DFT results

HSE run on HfSeS (P3m1) finished: electronic dielectric constant = 7.87, refractive index = 2.80, linear birefringence = 0.819, sub-bandgap reflectance = 0.225, αe = 11.9 Å³ per formula unit [lab value: HfSeS (CdI2 type, P-3m1): electronic permittivity 9.8 (in the basal plane, 298 K, infrared reflectance)]
HSE run on La₃As₅O₁₂ (I4̄3m) finished: electronic dielectric constant = 3.92, refractive index = 1.98, linear birefringence = 0.000, sub-bandgap reflectance = 0.108, αe = 38.5 Å³ per formula unit
HSE run on NbDySr₂O₆ (P2₁/c) finished: electronic dielectric constant = 4.02, refractive index = 2.01, linear birefringence = 0.009, sub-bandgap reflectance = 0.112, αe = 16.9 Å³ per formula unit
r²SCAN run on Zn2Sn3O8 (C2/m) finished: electronic dielectric constant = 3.94, ε_ion = 7.76, refractive index = 1.98, linear birefringence = 0.129, sub-bandgap reflectance = 0.109, αe = 19.0 Å³ per formula unit
HSE run on ReSc₆O₁₂ (R3̄) finished: electronic dielectric constant = 4.63, refractive index = 2.15, linear birefringence = 0.051, sub-bandgap reflectance = 0.133, αe = 28.1 Å³ per formula unit
HSE run on BaMo₂O₁₄P₃ (Cc) finished: electronic dielectric constant = 3.61, refractive index = 1.90, linear birefringence = 0.212, sub-bandgap reflectance = 0.096, αe = 30.2 Å³ per formula unit
r2SCAN+U and HSE06 run on MnPO₄ (C2/c) finished: electronic dielectric constant = 3.57, ε_ion = 5.11, refractive index = 1.89, linear birefringence = 0.203, sub-bandgap reflectance = 0.095, αe = 7.29 Å³ per formula unit [lab value: MnPO4 (purpurite, Pnma): refractive index 1.85 (single crystal, at 589 nm, least principal value), size of the birefringence 0.07 (at 589 nm)]
HSE run on Cd₂Ge₂As₃P (C2) finished: electronic dielectric constant = 11.7, refractive index = 3.42, linear birefringence = 0.059, sub-bandgap reflectance = 0.300, αe = 36.1 Å³ per formula unit
r²SCAN run on TTCP (Ca₄O₉P₂) finished: electronic dielectric constant = 2.82, ε_ion = 7.63, refractive index = 1.68, linear birefringence = 0.009, sub-bandgap reflectance = 0.064, αe = 17.8 Å³ per formula unit [lab value: refractive index 1.645 (monoclinic (hilgenstockite), at 589 nm, middle principal value)]
HSE run on Fe₃B₇O₁₃I (R3c) finished: electronic dielectric constant = 3.47, refractive index = 1.86, linear birefringence = 0.008, sub-bandgap reflectance = 0.091, αe = 24.9 Å³ per formula unit [lab value: Fe3B7O13I (boracite): size of the birefringence 0.002 (single crystal, 298 K, switchable, sign reverses on 180° ferroelectric switching, light along polar axis)]
r²SCAN run on CuAg₂PS₄ (I4̄) finished: electronic dielectric constant = 7.34, ε_ion = 2.61, refractive index = 2.71, linear birefringence = 0.034, sub-bandgap reflectance = 0.212, αe = 25.8 Å³ per formula unit
HSE run on Ga₆La₄O₁₅ (Ima2) finished: electronic dielectric constant = 3.64, refractive index = 1.91, linear birefringence = 0.035, sub-bandgap reflectance = 0.097, αe = 37.9 Å³ per formula unit